Simulation summary

When AlInGa2N2As2 (Pm) is calculated with optB88-vdW, the density of states within about 0.4 eV of the Fermi level is 0.040 states/eV per atom.
We ran DFT (r2SCAN) on Y3SnAs4 (Pm-3m) and found that its density of states within about 0.4 eV of the Fermi level is 0.213 states/eV per atom and its energy of mixing from SnAs and YAs in the Fm-3m structure is 74.14 meV/atom.
We ran vdW-DF-cx on GaAl5N5P (P3m1) (ε_biax = +3% in the (0001) plane) and found that its density of states within about 0.4 eV of the Fermi level is 0.045 states/eV per atom.
We ran r²SCAN+SOC on MoTi5N6 (P4/mmm) and found that its density of states within about 0.4 eV of the Fermi level is 0.470 states/eV per atom.
When Gd3GaO (Pm-3m) is calculated with LDA+U (remark: not the ground state), the density of states within about 0.4 eV of the Fermi level is 0.523 states/eV per atom, the spin polarisation near the Fermi level is 20.71 % and the largest spin moment on one atom is 6.971 μB.
We ran optB88-vdW on Hf2Sb (Fmmm) and found that its density of states within about 0.4 eV of the Fermi level is 0.659 states/eV per atom.
We ran rev-vdW-DF2 on Co2Pt8ZnCd (I4/mmm) and found that its density of states within about 0.4 eV of the Fermi level is 0.873 states/eV per atom, its spin polarisation near the Fermi level is -27.36 % and its largest spin moment on one atom is 1.953 μB.
We ran r²SCAN+SOC on Hf3ZrTi2Au3Cu3 (Cmm2) and found that its density of states within about 0.4 eV of the Fermi level is 0.506 states/eV per atom.
When Ba3Tl2O6 (I4/mmm) is calculated with MS1, the density of states within about 0.4 eV of the Fermi level is 0.078 states/eV per atom.
We ran DFT-PBEsol on V6Mo3ZnSn2 (Immm) and found that its density of states within about 0.4 eV of the Fermi level is 1.084 states/eV per atom, its spin polarisation near the Fermi level is 18.08 %, its shear modulus (Hill average) is 44.23 GPa, its Young's modulus (Hill average) is 123.0 GPa, its largest spin moment on one atom is 0.647 μB and its Poisson's ratio (Hill average) is 0.391.
We ran hybrid DFT (HSE06) on NbV3W2 (P3m1) and found that its density of states within about 0.4 eV of the Fermi level is 0.819 states/eV per atom, its highest zone-centre vibration of the computed cell is 303.3 cm⁻¹ and its energy of mixing from V2W and Nb2W in the P-3m1 structure is 37.79 meV/atom.
We ran DFT-PBEsol on Cu10SnGe (C2/m) and found that its density of states within about 0.4 eV of the Fermi level is 0.292 states/eV per atom.